First-principles data

## PdNiGe2 (Pmn21)
MACE-MPA-0 (machine-learned potential) results
remark: without LO-TO splitting
highest zone-center phonon frequency: 240 cm⁻¹

## monoclinic Pd2Co2Fe (C2/m, monoclinic)
EAM (force field) results
remark: without LO-TO splitting
highest zone-center phonon frequency: 256 cm⁻¹

## tetragonal CoRuTa2 (P4/mmm, tetragonal)
PET-OMat-S (machine-learned potential) results
remark: not the ground state; without LO-TO splitting
highest zone-center phonon frequency: 162 cm⁻¹

## Cd5SeTe4 (R3m)
SevenNet-l3i5 (machine-learned potential) results
remark: without LO-TO splitting
highest zone-center phonon frequency: 167 cm⁻¹

## HfTa2C3 (Immm)
PET-MAD-S 1.6 (machine-learned potential) results
remark: without LO-TO splitting
highest zone-center phonon frequency: 605 cm⁻¹

## tetragonal WGeSi (I4mm, tetragonal)
PBEsol results
remark: without LO-TO splitting
highest zone-center phonon frequency: 372 cm⁻¹

## monoclinic NbTa5C6 (C2/m, monoclinic)
SevenNet-0 (machine-learned potential) results
remark: without LO-TO splitting
highest zone-center phonon frequency: 632 cm⁻¹

## orthorhombic Sn8AuPt (C222, orthorhombic)
SevenNet-0 (machine-learned potential) results
remark: without LO-TO splitting
highest zone-center phonon frequency: 134 cm⁻¹